Computed values

## α-cristobalite SiO₂(101) with a single-silanol density of 4.9 nm⁻², band of the O-H stretch of hydrogen-bonded OH bonded to Si (the higher in wavenumber of 2 such; one mode per cell) at the reacting site after the step Mg-O-H* + Hf(NMe2)4 → Mg-O-Hf(NMe2)3* + HNMe2 (earlier: MgCp2 binds at O-H and loses Cp as CpH, then H2O replaces the grafted group's Cp with OH, releasing CpH), A_cell = 1.6 nm²
PBEsol results
remark: such values missed their lab check in r2SCAN+rVV10; the product may have lower forms
harmonic wavenumber: 3372 cm-1

## pristine Ru(0001) slab, band of the antisymmetric Ru-C stretch of CH bonded to two C and two Ru (mixed with the antisymmetric Ru-C stretch of CH bonded to two C and Ru; one mode per cell) at the reacting site after the step RuCp2 → C10H9Ru* + H* (RuCp2 dissociates at a C-H bond of a ring), A_cell = 1.0 nm²
PBEsol results
remark: such values missed their lab check in r2SCAN+rVV10; the product may have lower forms
harmonic wavenumber: 457 cm-1

## polar orthorhombic hafnium(IV) oxide in Pca2₁, #29, O self-interstitial (Oᵢ), charge 0, at a 3-fold site of O, C1 symmetry, local vibrational mode: the only one, mainly a stretch of O-O
HSE06 at r2SCAN's lattice results
remark: its lab check passed, but had no case like this
harmonic wavenumber: 1050 cm-1

## ordered Hf₀.₅Zr₀.₅O₂ in Pc, #7, C–Sc defect pair (CO–ScHf), polar orthorhombic phase, Hf and Zr in alternate (001) planes, charge +2, at a 3-fold site of O, C1 symmetry, local vibrational mode: the 2nd highest of 2, mainly a stretch of O-C
RPBE at r2SCAN's lattice results
remark: its lab check passed, but had no case like this
harmonic wavenumber: 879 cm-1

## B1 magnesium monoxide, Ga–H defect pair (Ga_Mg–Hᵢ), charge -2, C3v symmetry, local vibrational mode: the highest of 2
PBEsol at r2SCAN's lattice results
harmonic wavenumber (78-site cell, one k-point): 1659 cm-1

## hexagonal gallium mononitride, Mn–S defect pair (MnGa–SN), charge +1, Cs symmetry, local vibrational mode: the 2nd highest of 3, in a phonon gap
RPBE at r2SCAN's lattice results
remark: its lab check passed, but had no case like this
harmonic wavenumber: 393 cm-1

## amorphous InGaZnO₄ slab bearing 6.9 OH per square nanometer of surface, band of the Mo-Cl stretch of Cl bonded to Mo (mixed with the In-O stretch of OH bonded to Ga and In; one mode per cell) at the reacting site before the step O-MoO2Cl* + H2O → O-MoO2(OH)* + HCl (earlier: MoO2Cl2 binds at O-H and loses Cl as HCl), A_cell = 1.2 nm²
PBEsol results
remark: such values missed their lab check in r2SCAN+rVV10; one small patch, and a learned potential made the glass; less sure, as it couples to atoms that were held
harmonic wavenumber: 397 cm-1

## NH₂/NH-terminated β-Si₃N₄(0001) (6.0 NH₂ nm⁻², 6.0 NH nm⁻²), band of the symmetric N-C stretch of CH3 bonded to N (2 modes per cell) at the reacting site after the step N-H* + HfCp(NMe2)3 → N-Hf(C5H5)(NMe2)2* + HNMe2, A_cell = 1.5 nm²
PBEsol results
remark: such values missed their lab check in r2SCAN+rVV10; the product may have lower forms
harmonic wavenumber (intensity-weighted mean): 964 cm-1